DFT results

With PBEsol on HSE06 geometries, we obtain for a missing Si atom paired with C-site F (V_Si–F_C) in 4H-SiC (4H polytype, charge +1, spin 1, on the hexagonal site of Si and the quasi-cubic site of C, about Cs symmetry) a total spin population on the C atoms of 1.82 electrons, a total spin population on the F atoms of 0.01 electrons and a total spin population on the Si atoms of 0.18 electrons.

Calculations on a Cu interstitial defect paired with O-site C (Cuᵢ–C_O) in alpha-quartz SiO₂ [P3₂21] (charge 0, spin 1/2, about C1 symmetry) with r2SCAN on HSE06 geometries yield a total spin population on the C atoms of 0.69 electrons, a total spin population on the Cu atoms of 0.15 electrons, a total spin population on the O atoms of 0.11 electrons and a total spin population on the Si atoms of 0.05 electrons.